When Ga5N2As2Sb (Cm) is calculated with r²SCAN, the average Ga-site bond length (first coordination sphere) is 2.194 angstrom. When Ga3AlN2As2 (P3m1) is calculated with r²SCAN (remark: doubtful: the result may have an error that comes from the set-up or the analysis), the average Ga-site bond length (first coordination sphere) is 2.182 angstrom.